Computed values

rhombohedral LuLa4 [R-3m] was studied in r2SCAN+rVV10, where its formation energy equals 0.02 eV per atom.
CaMg4Sn2Ge [P4/mmm] was studied in r2SCAN, where its formation energy equals -0.37 eV per atom.